At the rev-vdW-DF2 level, the band of the symmetric N-H stretch of NH2 bonded to Si (3 modes per cell) on amorphous Si3N4 surface terminated with 4.3 NH2 and 4.3 NH groups per nm² (in-plane cell area of 1.2 nm²) (remark: one small patch, and a learned potential made the glass) shows a bond length averaged over the stretching bonds of 1.023 Å.
According to rev-vdW-DF2, the band of the O-H stretch of hydrogen-bonded OH bonded to Si (one mode per cell) at the reacting site after the step O-H* + Hf(NEtMe)4 → O-Hf(NEtMe)3* + HNEtMe on alpha-cristobalite SiO2 (101) surface carrying 4.9 × 10¹⁴ single silanols/cm² (in-plane cell area of 1.6 nm²) (remark: the product may have lower forms) has a bond length averaged over the stretching bonds of 1.049 Å.
At the rev-vdW-DF2 level, the band of the symmetric Ge-Si stretch of Si bonded to two Cl and two Ge (mixed with the symmetric Si-Cl stretch of Cl bonded to Si; motion of the slab's own bonds; one mode per cell) at the reacting site after the step SiCl2(g) → SiCl2* (at the two atoms of one dimer (bare Ge and bare Ge)) on Si (001) (2×1 phase, H-capped elsewhere) (in-plane cell area of 2.4 nm²) (remark: the product may have lower forms) shows a bond length averaged over the stretching bonds of 2.355 Å.
According to r2SCAN+rVV10, the band of the antisymmetric C-H stretch of CH2 bonded to C and Zn (one mode per cell) at the reacting site after the step O-H* + ZnEt2 → O-ZnEt* + C2H6 on hydroxylated monoclinic HfO2(-111), with 2.3 terminal OH and 2.3 bridging OH per nm² (1.3 nm² cell) (remark: the product may have lower forms) has a bond length averaged over the stretching bonds of 1.095 Å and a longitudinal interatomic force constant (Cartesian IFC) of the bond of 29.7 eV/Å².
According to PBEsol, the band of the O-Si stretch of SiH3 bonded to O (mixed with the antisymmetric deformation of SiH3 bonded to O; skeletal bend at Al bonded to six O; one mode per cell) at the reacting site after the step O-H* + SiH3(NSi2H6) → O-SiH3* + disilazane on hydroxylated α-Al2O3(0001) with a bridging OH density of 15.3 nm⁻² (in-plane cell area of 1.4 nm²) (remark: the product may have lower forms) has a bond length averaged over the stretching bonds of 1.636 Å.